DFT results

formula	symmetry	case	method	shortest Cl-Si distance [Å]	shortest Cl-Zr distance [Å]	distance of Cl from the nearest ideal Si site (a vacated one) [Å]
ZrSi2	Cmcm	Cl trapped at a vacancy of Si, the lowest of the inequivalent Si sites, Cl next to 10 Si and 4 Zr	DFT (r2SCAN)	2.82	2.82	0.03